With r²SCAN on r²SCAN+rVV10 geometries, we obtain for a vacuum-separated ZrO2 (001) slab containing 6 cation planes and constructed from the antipolar orthorhombic structure (space group Pbca) (clean film indexed on a 10.1 × 5.3 × 5.1 Å cell, 1 Al_Zr with 1 interstitial H per 53 Å² surface supercell, dopants in the outer cation layer) (remark: the same calculation in r2SCAN+rVV10 missed its lab check; includes a lasting rearrangement of the host with the dopants in the middle; includes a rearrangement of a face with the dopants in the middle) an E_seg (referenced to the film center, negative if favorable) of -1.612 eV per Al.
With r²SCAN+rVV10, we obtain for an isolated slab with 6 metal-atom layers built from bulk P21/c HfO2 in the (111) orientation (no adsorbates, 1 Al substituting for Hf and 1 H_i per 49 Å² supercell, dopants in the outermost cation plane) (remark: this method missed its lab check) an E_seg (referenced to the film center, negative if favorable) of -1.118 eV per Al.